Formula & Symmetry & System & Method & Mean distance to the nearest neighbour [Å] & Distance between the film's outermost nuclei [Å] & Shortest distance between two atoms [Å] \\
\hline
tetragonal Nb6MoCr(1 0 0) & I4/mmm & 9.0 Å thick & PBEsol & 2.647 & 6.713 & 2.527 \\